Compound & Symmetry & Case & Method & V/N [Å^3/atom] \\
\hline
AlMnY & P4/nmm & - & PBEsol & 19.7 \\
AlGaIn₆N₈ & P3m1 & +1.5% biaxial strain in the (0001) plane & GFN1-xTB (tight binding) & 16.3 \\
ordered GeS₀.₅Se₁.₅ & C2 & +2% biaxial strain in the (100) plane & SevenNet-0 (machine-learned potential) & 28.9 \\
Ta₃RhO₈ & P2/m & - & vdW-DF2 & 12.7 \\
Ga₄NPAs₂ & R3m & - & PBEsol & 19.1 \\
NbTi₅N₆ & P-3m1 & +1.5% uniaxial strain along [1-100] & SevenNet-0 (machine-learned potential) & 9.9 \\
CuPt-ordered InGaSb2 & R3m & - & SevenNet-0 (machine-learned potential) & 33.3 \\
VTaS₅ & Pm & - & PET-OMAD-S (machine-learned potential) & 20.8 \\